DFT results

HfGeO4 (P21212), (001) surface, 11.0 Å film
functional: HSE06
EA: 1.78 eV

strontium gold phosphide SrAuP (P2_13, cubic), (001) slab, 9.8 Å film
functional: HSE06
EA: 3.42 eV

indium aluminum selenide InAlSe2 (C2/c, monoclinic), (100) slab, 12.0 Å film
functional: r2SCAN
EA: 5.12 eV

VPt3S3Se5 (Cm, monoclinic), two-dimensional crystal, 2 layers
functional: HSE06+D3(BJ)
remark: doubtful: this k-mesh is coarse for a metal
EA: 5.15 eV

BiNbO4 (C2/c), (010) surface, 16.8 Å film
functional: HSE06
EA: 4.43 eV

BaMgO2 (Pnma), (001) surface, 12.0 Å film
functional: r2SCAN
EA: 1.51 eV

Ga2SeS (Imm2), sheet, 2 layers
functional: vdW-DF2
EA: 4.02 eV

La2FeAlO6 (I4/m), (100) surface, 5.4 Å film
functional: r2SCAN+rVV10
remark: not the ground state
EA: 3.47 eV